{"formula": "Ca₂Sc₂Ge₂O", "sg": "I4/mmm", "xc": "r2SCAN", "mean net atomic charge of Ca from Bader analysis [e]": 1.39, "mean net atomic charge of Sc from Bader analysis [e]": 1.60, "mean net atomic charge of Ge from Bader analysis [e]": -2.23, "mean net atomic charge of O from Bader analysis [e]": -1.51}